Calculated properties

crystal, case, method, remark, result
the reactant complex of the gas-phase protolysis PtF5I + HI → PtF4I2 + HF, triplet, ωB97X-D3(BJ), -, H-F distance (bond that the reaction forms) 2.64 Å; H-F Mayer bond order (bond that the reaction forms) 0.00
lanthanum substituting for aluminum near the interface of amorphous Al2O3 on amorphous InGaZnO4, "0.7 Å into the amorphous InGaZnO4 from interface 2, at a site bonded to 4 O, Fermi level at the VBM of amorphous InGaZnO4, against double hcp La and fcc Al", hybrid DFT (HSE06), one site in one model; includes a wider rearrangement of the stack; a hybrid's energy for a metal is a doubtful reference; not checked against measurements, formation energy (charge 0) 0.34 eV
isolated Ir adatom on Au(111) under 3% biaxial compressive strain, -, transition-state theory on PBEsol with r²SCAN+rVV10's prefactor, not checked against measurements; functionals disagree on its spin, rate per path of hopping in the easiest direction (25 °C) 2.4e+10 s⁻¹; rate per path of hopping in the easiest direction (100 °C) 6.4e+10 s⁻¹
β-ZrF4(100) plus one ZrF4 formula unit, "ligand transfer F* + AlCl(CH3)2 → Cl* + AlF(CH3)2, which hands Cl to the added Zr atom (originally bonded to 6 F; already with 2 Cl in place of as many F), 1.54 nm² supercell", r²SCAN+rVV10, -, length of the new Cl-Zr bond in the product 2.32 Å
amorphous In-Ga-Zn oxide (In:Ga:Zn = 1:1:2), "O atom (neighbours Zn at 1.88 Å (which has 3 O), Zn at 1.99 Å (4 O), In at 2.25 Å (6 O), In at 2.53 Å (5 O); 2.4 Å from the defect) at an O vacancy (charge +2; the missing O was bonded to 1 Ga and 3 Zn; nearest metals Zn at 2.1 Å, Zn at 2.3 Å, Ga at 2.9 Å, Zn at 2.9 Å and Zn at 3.4 Å), 1 eV broadening, energy scale calibrated to ZnO's measured peak", LAK with a full core hole on r²SCAN geometries, not checked against measurements; a learned potential made the glass, peak cross-section of the O K-edge absorption (1st of 3 peaks) 1.26 Mb; peak cross-section of the O K-edge absorption (2nd of 3 peaks) 0.78 Mb; peak cross-section of the O K-edge absorption (3rd of 3 peaks) 0.40 Mb
Mg diffusion along the Cu(111)/Ru(0001) coincidence interface, "commensurate 13:12 supercell, rotated 16.1°, with Ru strained -2.7%/-2.7%", DFT (r2SCAN), this method missed its lab check; an idealized interface, "activation energy including any defect formation (along [-101]) 1.47 eV; activation energy including any defect formation (along [1-21]) 1.47 eV; activation energy in the easiest direction minus the bulk's -0.31 eV; activation energy in the easiest direction minus the bulk's, plus the segregation energy -0.54 eV"
bare (0001) surface of β-Si3N4, "etch step Br2(g) → Br (on 1 N and 1 Si) + Br (on 1 Si) (Br2 breaking its Br-Br bond), cell area 1.50 nm²", transition-state theory on r²SCAN+rVV10, "not checked against measurements; a lower path may exist; the surface is metastable, as it has a lower form", "log10 of the rate constant of crossing the barrier in s⁻¹ (from the adsorbed state, 25 °C) 3.0; log10 of the rate constant of crossing the barrier in s⁻¹ (from the adsorbed state, 250 °C) 7.1; log10 of the rate constant of crossing the barrier in s⁻¹ (from the adsorbed state, 600 °C) 9.2"
SiH2CH3 adsorbed on Co/Si-terminated CoSi(100) precovered with 1.9 (EtCp) per nm², supercell area of 1.56 nm², optB88-vdW//rev-vdW-DF2, the same calculation in rev-vdW-DF2 missed its lab check on clean surfaces, "formation energy (against CH4(g), SiH4(g) and H2(g)) -0.92 eV"
the reaction Ni(EtCp)2(g) + 2/3 Si3H8(g) → NiSi2(s) + EtCpH(g) + cyclo[C(CHCH3)CHCHCHCH](g) + 8/3 H2(g), EtCpH: 1-ethylcyclopentadiene, rev-vdW-DF2, "this method missed its lab check, putting depositions too far uphill", electronic reaction energy -1.28 eV; reaction free energy with each gas at 1 bar (200 °C) -3.09 eV; reaction free energy with each gas at 1 bar (300 °C) -3.42 eV; reaction free energy with each gas at 1 bar (400 °C) -3.76 eV
the aqueous equilibrium [Pt(OH)4(H2O)2] + C2H5NO2 ⇌ [Pt(C2H4NO2)(OH)3(H2O)] + 2 H2O, "ligand, in any protonation state: glycinate", ωB97M-V/SMD//B3LYP-D4 with 12 explicit outer waters plus a DLPNO-CCSD(T) correction found without them, "not checked against measurements, and ωB97M-V/SMD's mean absolute error on binding constants is 2.5 log units", log10 of the equilibrium constant at 25 °C 13.4
180-degree domain wall lying in (010) in ferroelectric Pca21 HfO2, "tetragonal distortion flipped, polar layers in registry (local Pbca), strain perpendicular to P of -1.5% along a, 0% along b", DFT-PBEsol, not checked against measurements; a lower form on the path isn't counted, barrier for the whole wall to move one step (with oxygen staying in its cation tetrahedron) 499.1 mJ/m²
the third transition state in the aqueous cleavage of the Si-B bond of SiH2(OH)-BH3⁻ (a cluster model of boron-doped silicon) by F⁻ with NH4⁺, "3 further explicit waters, etchant at 1 mol/L, its parts already together, direct path with no adduct; at this point: Si-F forms and Si-B breaks", B3LYP-D4/C-PCM, -, Si-B distance (bond to the leaving group) 2.568 Å; magnitude of the imaginary frequency 88 cm-1; Si-F distance (forming bond) 2.588 Å; angle between the forming bond and the bond to the leaving group 148 degrees